First-principles data

## the aqueous cleavage of the B-O bond of BF2-OSi(OH)3 (a cluster model of borosilicate glass) by F⁻, 3 further explicit waters, etchant at 1 mol/L, associative path
PBE0-D3(BJ)/SMD//B3LYP-D4 results
remark: this method missed its lab check; no saddle was found, so a constrained structure stands in for it
relative Gibbs energy of TS1 (B-O bond forming and H transfer, 25 °C, separated reactants taken as zero): 5.5 kJ/mol

## the aqueous oxidation of the Si-H bond of SiF3-H by H2O2 with NH3, 3 further explicit waters, etchant at 1 mol/L, its parts already together, multistep oxidation
r2SCAN-D4/SMD//B3LYP-D4 results
remark: this method missed its lab check; no saddle was found, so a constrained structure stands in for it
relative Gibbs energy of TS1 (Si-O bond forming and H transfer, 25 °C, separated reactants taken as zero): 30.8 kJ/mol

## Hf–O bond cleavage in Hf(OH)3-OHf(OH)3 (HfO2 cluster model) by acetic acid in aqueous solution, 3 further explicit waters, etchant at 1 mol/L, a path on which the metal first binds the new group
PBE0-D3(BJ)/SMD//B3LYP-D4 results
remark: this method missed its lab check; includes the metal's uptake of water; the metal may hold too few waters; forms with a further bridge, which can be much lower, were left out
Gibbs free energy of the first transition state (Hf-O bond formation) relative to the separated reactants at 25 °C: -63.8 kJ/mol

## oxidation of the Si-Si bond in the silicon cluster model Si(OH)3-SiH2F by H2O2 in aqueous solution, 3 further explicit waters, etchant at 1 mol/L, multistep oxidation
DLPNO-CCSD(T)/CBS//B3LYP-D4 plus ωB97M-V/SMD solvation results
remark: this method missed its lab check; in ωB97M-V/SMD it lies below a neighboring minimum, so is no barrier from that side
relative Gibbs energy of TS1 (Si-O bond forming and H transfer, 25 °C, separated reactants taken as zero): 47.4 kJ/mol